DFT (PBE) predicts that a 2D sheet of 1T-HfS2 (1-layer) has an ionization energy of 6.58 eV.